First-principles data

[RPBE] body-centered cubic Mo, point defect Ir_{Mo} (remark: the same calculation in PBEsol missed its lab check): trace of the relaxation volume tensor = -1.3 Å³, slope of the defect formation energy versus biaxial strain in the (110) plane (tensile positive) = 22 meV/%, strain derivative of the defect formation energy under uniaxial tension along [100] = 10 meV/%
[r2SCAN (VASP)] SiC [P63mc], tellurium substituting for silicon at a (0001) quadruple Shockley-type stacking fault, (4,4) in Zhdanov notation,, 4H polytype, Zhdanov notation read towards the Si face, charge state 0: V_rel (far from the fault) = 11.1 Å³
[DD-r2SCAN] monoclinic ZrO2 [P21/c], C on O's site next to interstitial H, in its lowest form at each charge (remark: not checked against measurements): charge-state +1 relaxation volume, Fermi level pinned to the valence band edge = 1.9 Å³, relaxation volume in charge state +1 with the Fermi level at the conduction band minimum = 2.2 Å³, biaxial strain coefficient of the formation energy ((001) plane, tensile strain positive) in charge state +1, Fermi energy at the valence-band maximum = -104 meV/%, slope of defect formation energy vs. tensile strain, uniaxial stress along [100], charge +1, Fermi level at the valence band edge = -1 meV/%
[HSE06] w-AlN, point defect Na_{Al}, ground-state structure at each charge state q (remark: not checked against measurements): relaxation volume in charge state 0 = 9.8 Å³, dE_f/dε for biaxial strain in the (001) plane, tension positive, q = 0 = -194 meV/%, lowest slope of formation energy vs. tensile strain among defect orientations, uniaxial stress along [100], charge 0 = -70 meV/%, dE_f/dε for uniaxial stress ∥ [100] (ε > 0 in tension, q = 0, max. over orientations) = -68 meV/%
[r2SCAN] alpha-Ti, point defect Al_{Ti} (remark: the same calculation in PBEsol missed its lab check): trace of the relaxation volume tensor = -2.4 Å³, slope of the defect formation energy versus biaxial strain in the (001) plane (tensile positive) = 36 meV/%, strain derivative of the defect formation energy under uniaxial tension along [100] = 11 meV/%
[r2SCAN] alpha-MoSi2 [I4/mmm], point defect Nb_{Mo} (remark: not checked against measurements): trace of the relaxation volume tensor = 3.2 Å³, slope of the defect formation energy versus biaxial strain in the (001) plane (tensile positive) = -27 meV/%, strain derivative of the defect formation energy under uniaxial tension along [100] = -10 meV/%
[HSE06] diamond cubic Si, B_{Si}-Cr_{i} associate, ground-state structure at each charge state q: relaxation volume in charge state 0 = -8.5 Å³, dE_f/dε for biaxial strain in the (001) plane, tension positive, q = 0 = 65 meV/%, lowest slope of formation energy vs. tensile strain among defect orientations, uniaxial stress along [110], charge 0 = 21 meV/%, dE_f/dε for uniaxial stress ∥ [110] (ε > 0 in tension, q = 0, max. over orientations) = 40 meV/%
[r2SCAN] α-Al2O3 [R-3c], point defect W_{Al}, ground-state structure at each charge state q (remark: not checked against measurements): charge-state +1 relaxation volume, Fermi level pinned to the valence band edge = 8.9 Å³, relaxation volume in charge state +1 with the Fermi level at the conduction band minimum = 16.9 Å³
[r2SCAN] Al8Mo3 [C2/m], off-center substitutional Cl at the Mo site, molybdenum site, Wyckoff 2a, monoclinic angle β = 101°: point-defect relaxation volume from a 220-site supercell calculation = 11.6 Å³, minimum interatomic distance between the defect atom and Al = 2.35 Å, Δr(Cl), displacement of the defect atom from the site centre = 1.00 Å
[DD-r2SCAN] ferroelectric orthorhombic HfO2, Al_{Hf}-V_{O} associate, ground-state structure at each charge state q (remark: not checked against measurements): relaxation volume in charge state 0 = -7.2 Å³
[DD-r2SCAN] c-BN, V_{B}-H_{i} associate, ground-state structure at each charge state q (remark: not checked against measurements): charge-state -1 relaxation volume, Fermi level pinned to the valence band edge = 2.4 Å³, relaxation volume in charge state -1 with the Fermi level at the conduction band minimum = 1.8 Å³, biaxial strain coefficient of the defect formation energy ((001) plane, tensile positive), lowest value over all orientations, charge state -1, Fermi energy at the valence-band edge = -129 meV/%, largest (most positive) strain derivative of the formation energy among defect orientations, (001) biaxial tension, charge state -1, Fermi level at the valence band maximum = -81 meV/%, strain sensitivity of the defect formation energy under [110] uniaxial tensile stress, signed minimum over orientations (q = -1, Fermi level at VBM) = -92 meV/%, formation energy change per unit tensile strain under [110] uniaxial stress, highest value over orientations, q = -1, EF at the valence band maximum = -32 meV/%
[r2SCAN] RhAl [Pm-3m], off-center substitutional F at the Rh site: point-defect relaxation volume from a 216-site supercell calculation = 1.0 Å³, minimum interatomic distance between the defect atom and Al = 1.95 Å, Δr(F), displacement of the defect atom from the site centre = 0.70 Å, Bader charge on the F point-defect atom = -1.01 e
[DD-r2SCAN] β-Ga2O3 [C2/m], N_{O}-H_{i} associate, ground-state structure at each charge state q (remark: not checked against measurements): relaxation volume in charge state 0 = 3.0 Å³, dE_f/dε for biaxial strain in the (001) plane, tension positive, q = 0 = -32 meV/%, strain coefficient of the formation energy for uniaxial stress along [100], tension positive, charge state q = 0 = 6 meV/%
[HSE06] β-Si3N4 [P63/m], point defect Fe_{i}, in the lowest-energy configuration along its migration path (remark: not checked against measurements): relaxation volume in charge state 0 = 1.3 Å³
[PBEsol] fcc Rh, point defect P_{Rh} (remark: this method missed its lab check): trace of the relaxation volume tensor = -1.7 Å³, slope of the defect formation energy versus biaxial strain in the (111) plane (tensile positive) = 47 meV/%, strain derivative of the defect formation energy under uniaxial tension along [100] = 12 meV/%
[DD-r2SCAN] cubic Y2O3 [Ia-3], point defect Sn_{Y}, ground-state structure at each charge state q (remark: not checked against measurements): charge-state -1 relaxation volume, Fermi level pinned to the valence band edge = 6.5 Å³, relaxation volume in charge state -1 with the Fermi level at the conduction band minimum = 1.8 Å³, biaxial strain coefficient of the formation energy ((001) plane, tensile strain positive) in charge state -1, Fermi energy at the valence-band maximum = -64 meV/%, strain sensitivity of the defect formation energy under [110] uniaxial tensile stress, signed minimum over orientations (q = -1, Fermi level at VBM) = -28 meV/%, formation energy change per unit tensile strain under [110] uniaxial stress, highest value over orientations, q = -1, EF at the valence band maximum = -24 meV/%